First-principles data

Compound, Symmetry, Theory, Formation energy [eV/atom]
YSb15Br48, Cm, HSE06+D3, -0.70